DFT results

Compound & Symmetry & System & Theory & Remark & Result \\
\hline
tetragonal ditungsten nitride & I4$_{1}$/amd & free-standing (001) slab, 1.18 nm thick,, 18-atomic-layer film, top and bottom W-terminated, cut placed 0.14 Å above the next N layer, 300 K, current along whichever in-plane ⟨100⟩ axis conducts more & PBEsol + non-self-consistent spin-orbit coupling on rescaled r2SCAN geometries & not checked against measurements & ballistic conductance per width 11.3 G₀/nm; ballistic conductance per cross-sectional area 0.746 ×10¹⁵ S/m²; ratio to the bulk's ballistic conductance per area 0.838; ratio to the bulk's conductivity (at the same constant relaxation time) 0.666 \\
tetragonal Al-Hf compound Al$_{3}$Hf & I4/mmm & free-standing (101) slab, 2.96 nm thick,, D0₂₂ structure, 33 atomic layers, Al-terminated on both faces with the cut 0.90 Å above the next Al layer, 300 K, current along [010] & PBEsol on rescaled r2SCAN geometries & not checked against measurements; partly reconstructed from the ideal cut & ballistic conductance per width (Fermi level shifted by -0.2 eV) 18.4 G₀/nm; ballistic conductance per width (Fermi level shifted by -0.1 eV) 17.2 G₀/nm; ballistic conductance per width (Fermi level shifted by +0.1 eV) 14.9 G₀/nm; ballistic conductance per width (Fermi level shifted by +0.2 eV) 13.9 G₀/nm \\
CoSi & P213 & free-standing 1.75 nm thick (100) film, 32 atomic layers, both faces Co/Si-terminated and cut 0.87 Å above the next Co/Si layer, with 5.2 N atoms/nm² adsorbed in an ordered layer on the top face, 300 K, current along the more conductive in-plane <100> axis & PBEsol on rescaled r2SCAN geometries & not checked against measurements; functionals differ widely on its moments & ballistic conductance per width 4.26 G₀/nm; ballistic conductance per cross-sectional area 0.188 ×10¹⁵ S/m²; ratio to the bulk's ballistic conductance per area 2.49; ratio to the bulk's conductivity (at the same constant relaxation time) 1.97; share of the ballistic conductance in the majority spin channel 49 %; ratio to the clean film's ballistic conductance (along the same crystal direction) 0.749 \\
Co & P63/mmc & free-standing 3.96 nm thick (0001) film, 20 atomic layers, 300 K, current along [1-100] & GGA-PBEsol & not checked against measurements & ballistic conductance per width 56.2 G₀/nm; ballistic conductance per cross-sectional area 1.10 ×10¹⁵ S/m²; ratio to the bulk's ballistic conductance per area 1.01; ratio to the bulk's conductivity (at the same constant relaxation time) 0.997; share of the ballistic conductance in the majority spin channel 42 % \\
NbP & I41md & free-standing 0.67 nm thick (100) film, 4 atomic layers, with 2.6 Cl atoms/nm² adsorbed in an ordered layer on the top face, 300 K, current along [010] & r²SCAN & not checked against measurements & ballistic conductance per width 2.97 G₀/nm; ballistic conductance per cross-sectional area 0.343 ×10¹⁵ S/m²; ratio to the bulk's ballistic conductance per area 5.68; ratio to the bulk's conductivity (at the same constant relaxation time) 2.98; ratio to the clean film's ballistic conductance (along the same crystal direction) 0.725 \\
TiSi2 & Fddd & free-standing 1.24 nm thick (111) film, with a the shortest axis and c the longest, 20 atomic layers, both faces Si-terminated and cut 0.28 Å above the next Si layer, with 4.4 H atoms/nm² adsorbed in an ordered layer on the top face, 300 K, current along [10-1] & r²SCAN & not checked against measurements & ballistic conductance per width 5.51 G₀/nm; ballistic conductance per cross-sectional area 0.344 ×10¹⁵ S/m²; ratio to the bulk's ballistic conductance per area 0.591; ratio to the bulk's conductivity (at the same constant relaxation time) 0.315 \\
tetragonal Ru-Al compound Ru$_{2}$Al$_{3}$ & I4/mmm & free-standing (101) slab, 1.26 nm thick,, 21 atomic layers, symmetric Al termination, as-cut d$_{12}$ = 0.58 Å to the subsurface Al layer, T = 300 K, I ∥ [010] & RPBE on rescaled r2SCAN geometries & not checked against measurements & ballistic conductance per width (Fermi level shifted by -0.2 eV) 8.86 G₀/nm; ballistic conductance per width (Fermi level shifted by -0.1 eV) 9.18 G₀/nm; ballistic conductance per width (Fermi level shifted by +0.1 eV) 7.65 G₀/nm; ballistic conductance per width (Fermi level shifted by +0.2 eV) 6.54 G₀/nm \\
Ni2Si & Pnma & free-standing 0.92 nm thick (010) film, 5 atomic layers, 300 K, current along [001] & RPBE on rescaled r2SCAN geometries & not checked against measurements & ballistic conductance per width (Fermi level shifted by -0.2 eV) 5.00 G₀/nm; ballistic conductance per width (Fermi level shifted by -0.1 eV) 4.98 G₀/nm; ballistic conductance per width (Fermi level shifted by +0.1 eV) 9.45 G₀/nm; ballistic conductance per width (Fermi level shifted by +0.2 eV) 9.40 G₀/nm \\
Cu & Fm-3m & free-standing 1.07 nm thick (100) film, 6 atomic layers, with 7.8 Cl atoms/nm² adsorbed in an ordered layer on the top face, 300 K, current along [011] & r²SCAN & not checked against measurements & ballistic conductance per width 9.25 G₀/nm; ballistic conductance per cross-sectional area 0.668 ×10¹⁵ S/m²; ratio to the bulk's ballistic conductance per area 0.569; ratio to the bulk's conductivity (at the same constant relaxation time) 0.469; ratio to the clean film's ballistic conductance (along the same crystal direction) 0.581 \\
cubic elemental silver & Fm$\bar{3}$m & free-standing (111) slab, 1.19 nm thick,, slab of 5 atomic layers, ordered H adlayer (6.9 atoms/nm²) on the top surface, 300 K, transport along [1$\bar{2}$1] & r²SCAN & not checked against measurements; the adsorbed layer is unstable against desorbing as molecules & ballistic conductance per width 9.83 G₀/nm; ballistic conductance per cross-sectional area 0.643 ×10¹⁵ S/m²; ratio to the bulk's ballistic conductance per area 0.740; ratio to the bulk's conductivity (at the same constant relaxation time) 0.527; ratio to the clean film's ballistic conductance (along the same crystal direction) 0.733 \\
cubic triniobium aluminide & Pm$\bar{3}$n & free-standing (111) slab, 0.49 nm thick,, 7 atomic layers, Al-terminated on both sides, T = 300 K, transport along [1$\bar{2}$1] & PBEsol on rescaled r2SCAN geometries & not checked against measurements; very sensitive to the Fermi level & ballistic conductance per width 2.77 G₀/nm; ballistic conductance per cross-sectional area 0.444 ×10¹⁵ S/m²; ratio to the bulk's ballistic conductance per area 0.443; ratio to the bulk's conductivity (at the same constant relaxation time) 0.388 \\
RhSi & Pnma & free-standing 1.91 nm thick (001) film, 24 atomic layers, both faces Si-terminated and cut 0.93 Å above the next Rh layer, 300 K, current along [100] & r²SCAN & not checked against measurements & ballistic conductance per width 2.65 G₀/nm; ballistic conductance per cross-sectional area 0.107 ×10¹⁵ S/m²; ratio to the bulk's ballistic conductance per area 0.917; ratio to the bulk's conductivity (at the same constant relaxation time) 0.832 \\